Q: What does PET-OMAD-S (machine-learned potential) give for In substituting for Hg (site 3 of 5) in Hg5ZnTe6 (P3m1) (1 in 15)?
A: The substitution energy is -0.34 eV.

Task: estimate the r²SCAN+D3(BJ) result for Ag on the Pt site (Ag$_\text{Pt}$) in MgIrPtZn (F$\bar{4}$3m, #216) (1 in 8).
Answer: substitution energy 1.25 eV

Task: estimate the optPBE-vdW result for Ga on the Co site (Ga$_\text{Co}$) in natrochalcite-type NaH$_{3}$Co$_{2}$Mo$_{2}$O$_{10}$ (1 in 4) (remark: doubtful: it includes the strain energy of another functional's geometry).
Answer: substitution energy -1.85 eV

Q: What does SevenNet-l3i5 (machine-learned potential) give for Fe on the Ga site (Fe$_\text{Ga}$) in Mo$_{4}$GaSe$_{8}$ (F$\bar{4}$3m, #216) (1 in 4)?
A: The substitution energy is 1.43 eV.

Task: estimate the hybrid DFT (HSE06) result for P on the C site (P$_\text{C}$) in Sc$_{3}$InC (R$\bar{3}$m, #166) (1 in 7).
Answer: substitution energy -0.34 eV

Task: estimate the DFT-PBEsol result for As on the S site (As$_\text{S}$) in alpha-tin monosulfide (Pnma, #62) (1 in 16) (remark: doubtful: it relaxed to a cell whose proportions differ from the given one's by over 8%).
Answer: substitution energy 1.55 eV

Q: What does PET-OMat-S (machine-learned potential) give for Zn on the Nb site (Zn$_\text{Nb}$) in 1T-niobium diselenide (1 in 9) (remark: doubtful: it includes the strain energy of another functional's geometry)?
A: The substitution energy is 2.39 eV.

Q: What does BEEF-vdW give for Pb on the Bi site (Pb$_\text{Bi}$) in MnBiNbO$_{5}$ (P1, #1) (1 in 4) (remark: doubtful: it includes the strain energy of another functional's geometry)?
A: The substitution energy is -0.26 eV.

Task: estimate the TM result for P on the Se site (P$_\text{Se}$) (site 3 of 3) in Sb$_{4}$Se$_{3}$ (C2/m, #12) (1 in 18) (remark: doubtful: it includes the strain energy of another functional's geometry).
Answer: substitution energy 0.69 eV

Q: What does N12 give for Pb on the Bi site (Pb$_\text{Bi}$) (next to 1 Bi, 6 Ca and 1 Zn) in Ca$_{2}$Zn$_{2}$Bi$_{3}$ (P$\bar{1}$, #2) (1 in 12) (remark: doubtful: it includes the strain energy of another functional's geometry)?
A: The substitution energy is 0.40 eV.

Task: estimate the DFT-PBEsol result for Au on the Ru site (Au$_\text{Ru}$) in La$_{3}$Ru (Pnma, #62) (1 in 8).
Answer: substitution energy -0.85 eV

Task: estimate the MS0 result for Ca on the Mg site (Ca$_\text{Mg}$) in Mg$_{2}$AuAg (Fm$\bar{3}$m, #225) (1 in 16) (remark: doubtful: it includes the strain energy of another functional's geometry).
Answer: substitution energy 0.47 eV

Task: estimate the MACE-MPA-0 (machine-learned potential) result for Zn on the Cu site (Zn$_\text{Cu}$) in Cu$_{2}$CoSnSe$_{4}$ (copper cobalt tin selenide) (I$\bar{4}$2m, #121) (1 in 8).
Answer: substitution energy -0.67 eV

Q: What does MACE-MPA-0 (machine-learned potential) give for Zn on the Mo site (Zn$_\text{Mo}$) in MoAl$_{5}$ (R$\bar{3}$c, #167) (1 in 8)?
A: The substitution energy is 2.34 eV.

Q: What does DFT-PBEsol give for I on the Te site (I$_\text{Te}$) in Th3P4-type La$_{3}$Te$_{4}$ (1 in 16)?
A: The substitution energy is 0.56 eV.

Task: estimate the DFT (r2SCAN) result for Br on the Se site (Br$_\text{Se}$) (site 1 of 2) in Pb$_{7}$S$_{2}$Se$_{3}$Te$_{2}$ (P$\bar{1}$, #2) (1 in 6).
Answer: substitution energy 0.09 eV

Task: estimate the DFT (LDA) result for Ti substituting for Ca (site 3 of 3) in 5H-CaAlSi (P-6m2) (1 in 15) (remark: doubtful: it includes the strain energy of another functional's geometry).
Answer: substitution energy 1.18 eV

Task: estimate the hybrid DFT (HSE06) result for Zn on the Ga site (Zn$_\text{Ga}$) in YAu$_{2}$Ga$_{2}$ (I4/mmm, #139) (1 in 10) (remark: doubtful: it includes the strain energy of another functional's geometry).
Answer: substitution energy 0.19 eV

Q: What does hybrid DFT (HSE06) give for Si on the P site (Si$_\text{P}$) (site 2 of 2) in In$_{6}$NP$_{4}$As (R3, #146) (1 in 8) (remark: doubtful: it includes the strain energy of another functional's geometry)?
A: The substitution energy is 2.21 eV.

Q: What does hybrid DFT (HSE06) give for H substituting for O in AuOCl (R-3) (1 in 12)?
A: The substitution energy is 1.26 eV.

Task: estimate the DFT-PBEsol result for I on the Se site (I$_\text{Se}$) (next to 6 Pb) in Pb$_{3}$Sn$_{2}$S$_{3}$Se$_{2}$ (Cm, #8) (1 in 6).
Answer: substitution energy 0.38 eV

Task: estimate the MS-B86bl result for Sb substituting for Mg in zinc-blende MgSe (F-43m) (1 in 27) (remark: doubtful: it includes the strain energy of another functional's geometry).
Answer: substitution energy 4.57 eV

Task: estimate the DFT (r2SCAN) result for Ir on the Ru site (Ir$_\text{Ru}$) in La$_{5}$Ru$_{3}$Al$_{2}$ (I2$_{1}$3, #199) (1 in 12).
Answer: substitution energy -1.03 eV

Task: estimate the r²SCAN+SOC result for In on the Ge site (In$_\text{Ge}$) (4-fold site) in La$_{2}$AgZn$_{4}$Ge$_{3}$ (C222, #21) (1 in 9).
Answer: substitution energy -0.02 eV